First-principles data

* an O vacancy with added N near the interface of amorphous HfO2 on amorphous SiO2, 2.0 Å into the amorphous HfO2 from interface 1: r²SCAN (remark: one site in one model; not checked against measurements) N binding energy at fixed charge state q = 0 (free-atom reference, positive = bound) 6.29 eV, N binding energy at fixed charge state q = -1 (free-atom reference, positive = bound) 9.59 eV, Eb(N) at EF = EC of a-HfO2 (vs. free N atom, Eb > 0 means bound) 9.15 eV
* oxygen vacancy with incorporated nitrogen near the interface between amorphous ZrO2 and the amorphous Al2O3 beneath it, 0.1 Å into the a-Al2O3 from interface 1: HISS (remark: one site in one model; includes a wider rearrangement of the stack; a lower structure may be missing; the passivant doesn't stay bonded at the defect; an unsure charge correction; its depth differs with its charge; not checked against measurements) N binding energy with EF at the valence band edge of a-ZrO2 (free-atom reference, positive = bound) 6.23 eV
* an O vacancy with added N near the interface of amorphous Al2O3 on monolayer MoS2, 1.5 Å into the amorphous Al2O3 from interface 1: HSE06+D3(BJ) (remark: one site in one model; includes a wider rearrangement of the stack; its depth differs with its charge; not checked against measurements) N binding energy at fixed charge state q = +1 (free-atom reference, positive = bound) 4.92 eV
* O vacancy with added N near the interface of SiO2 on the polar faces of 4H-SiC, 0.7 Å from interface 2 on the amorphous SiO2 side, C-face (000-1) 4H-SiC/SiO2 interface: r²SCAN (remark: one site in one model; not checked against measurements) N binding energy at fixed charge state q = +1 (free-atom reference, positive = bound) 5.79 eV, N binding energy at fixed charge state q = 0 (free-atom reference, positive = bound) 4.50 eV, N binding energy at fixed charge state q = -1 (free-atom reference, positive = bound) 6.21 eV, nitrogen binding energy referenced to the isolated atom (εF = E_VBM of 4H-SiC, positive if favorable) 4.87 eV, N binding energy Eb (free-atom reference, positive if bound, EF at 4H-SiC midgap) 4.50 eV, Eb vs. free N atom (EF = Ec of 4H-SiC, > 0 if bound) 5.43 eV